Calculated properties

When a surface Si atom (bonded to Si and 3 Ti, and to N of the adsorbate; level with the adsorbate-free surface's top heavy atom; one of 2 alike) beside intact adsorbed NO on bare, unpassivated (001) surface of the C54 polymorph of TiSi2 (adsorbed at an areal density of 0.64/nm²) is calculated with PBEsol ΔSCF on r2SCAN+rVV10 geometries (remark: its lab check passed, but had no case like this; the thin slab distorts; the surface is metastable, as it has a lower form; at best metastable, as a reacted form is lower), the Si 2p3/2 binding energy (referenced to the Fermi level, calibrated to one measured line) is 99.84 eV and the silicon 2p3/2 core-electron binding energy shift (ΔCEBE) from the same level in the substrate is 0.69 eV.
We ran RPBE ΔSCF on r2SCAN+rVV10 geometries on a surface Si atom (bonded to 4 Ni and Si, and to S of the adsorbate; level with the adsorbate-free surface's top heavy atom) beside intact adsorbed COS on bare NiSi(010), in the setting Pnma, whose b is the shortest axis (coverage 0.89 per nm²) (remark: its lab check passed, but had no case like this; the thin slab distorts; the surface is metastable, as it has a lower form) and found that its Si 2p3/2 binding energy (referenced to the Fermi level, calibrated to one measured line) is 99.60 eV and its silicon 2p3/2 core-electron binding energy shift (ΔCEBE) from the same level in the substrate is -0.08 eV.
We ran r2SCAN ΔSCF on r2SCAN+rVV10 geometries on a surface Si atom (bonded to 4 O, and to N of the adsorbate; 1.5 Å below the adsorbate-free surface's top heavy atom) beside intact adsorbed NEt3 on dried amorphous SiO2, with strained, exposed Si and 1.4 free OH per nm² (coverage 0.69 per nm²) (remark: its lab check passed, but had no case like this; one small patch, and a learned potential made the glass; the surface is metastable, as it has a lower form) and found that its Si 2p3/2 BE (vs. E_vac of the adsorbate-free surface, one-point calibration to experiment) is 109.04 eV, its silicon 2p3/2 core-electron binding energy shift (ΔCEBE) from the same level in the substrate is 0.23 eV, its initial-state term of ΔEB(Si 2p3/2) relative to the substrate line is 0.65 eV and its Si 2p3/2 final-state shift vs. the substrate line is -0.42 eV.
We ran r2SCAN ΔSCF on r2SCAN+rVV10 geometries on a surface Si atom (bonded to 3 Si, and to O of the adsorbate; level with the adsorbate-free surface's top heavy atom) beside reacted acetylacetone (enol) (turned into C5H9O2 (with H from the slab, on Si)) on H–Si(100)(2×1) with one Si–H bond per dimer atom (adsorbed at an areal density of 0.85/nm²) (remark: other products may be lower) and found that its Si 2p3/2 BE (vs. E_vac of the adsorbate-free surface, one-point calibration to experiment) is 104.74 eV, its silicon 2p3/2 core-electron binding energy shift (ΔCEBE) from the same level in the substrate is 0.89 eV, its initial-state term of ΔEB(Si 2p3/2) relative to the substrate line is 0.54 eV and its Si 2p3/2 final-state shift vs. the substrate line is 0.35 eV.
We ran HSE06 ΔSCF on r2SCAN+rVV10 geometries on a surface Si atom (bonded to 3 N, and to Cl of the adsorbate; 0.2 Å below the adsorbate-free surface's top heavy atom) beside reacted BCl3 (split into BCl2 (on N and Si) and Cl (on Si)) on bare β-Si3N4(0001) (coverage 0.67 per nm²) (remark: its lab check passed, but had no case like this; the surface is metastable, as it has a lower form; other products may be lower) and found that its Si 2p3/2 BE (vs. E_vac of the adsorbate-free surface, one-point calibration to experiment) is 108.06 eV and its silicon 2p3/2 core-electron binding energy shift (ΔCEBE) from the same level in the substrate is 1.25 eV.
We ran PBEsol ΔSCF on r2SCAN+rVV10 geometries on a Si atom (bonded to 4 O, and to Co of the surface) of intact adsorbed Si(OEt)4 on bare CoSi2(111), ending in a Si-Co-Si trilayer (coverage 0.91 per nm²) (remark: its lab check passed, but had no case like this) and found that its Si 2p3/2 binding energy (referenced to the Fermi level, calibrated to one measured line) is 102.21 eV and its silicon 2p3/2 core-electron binding energy shift (ΔCEBE) from the same level in the substrate is 2.64 eV.
We ran PBEsol ΔSCF on r2SCAN+rVV10 geometries on a Si atom (bonded to N and 3 C) of intact adsorbed SiMe3(NMe2) on a-HfO2 with OH coverage of 6.7 nm⁻² (adsorbed at an areal density of 0.84/nm²) (remark: its lab check passed, but had no case like this; one small patch, and a learned potential made the glass) and found that its Si 2p3/2 BE (vs. E_vac of the adsorbate-free surface, one-point calibration to experiment) is 105.31 eV.
We ran PBEsol ΔSCF on r2SCAN+rVV10 geometries on a Si atom (bonded to N and 3 C) of intact adsorbed trimethyl(pyrrolidino)silane on amorphous Al2O3 with 7.2 OH per nm² (coverage 0.90 per nm²) (remark: its lab check passed, but had no case like this; one small patch, and a learned potential made the glass; the surface is metastable, as it has a lower form; a bond of the surface opens) and found that its Si 2p3/2 BE (vs. E_vac of the adsorbate-free surface, one-point calibration to experiment) is 106.36 eV.
When a Si atom (bonded to 3 H, and to 2 Mo of the surface) of intact adsorbed Si2H6 on half-monolayer (2×1) phase of O in triply coordinated sites on Mo(110) (adsorbed at an areal density of 0.89/nm²) is calculated with r2SCAN ΔSCF on r2SCAN+rVV10 geometries (remark: its lab check passed, but had no case like this; partly dissociated, with a bond stretched by over 18%), the Si 2p3/2 binding energy (referenced to the Fermi level, calibrated to one measured line) is 99.39 eV.
We ran r2SCAN ΔSCF on r2SCAN+rVV10 geometries on a surface Si atom (bonded to H and 3 Ge; level with the surface's top heavy atom) of hydrogen-passivated Si0.5Ge0.5(100)-2×1 surface (one H on each dimer atom) (remark: one random arrangement of the alloy) and found that its Si 2p3/2 XPS binding energy on the vacuum scale with single-line experimental calibration is 104.17 eV, its silicon 2p3/2 core-electron binding energy shift (ΔCEBE) from the same level in the substrate is 0.21 eV, its initial-state term of ΔEB(Si 2p3/2) relative to the substrate line is 0.01 eV and its Si 2p3/2 final-state shift vs. the substrate line is 0.20 eV.
We ran PBEsol ΔSCF on r2SCAN+rVV10 geometries on a Si atom (in Br3Si; bonded to 3 Br, and to 3 Cu of the surface) of reacted SiBr4 (split into Br3Si (on Cu) and Br (on Cu)) on bare Cu(111) (coverage 1.14 per nm²) (remark: its lab check passed, but had no case like this; other products may be lower) and found that its Si 2p3/2 binding energy (referenced to the Fermi level, calibrated to one measured line) is 101.33 eV.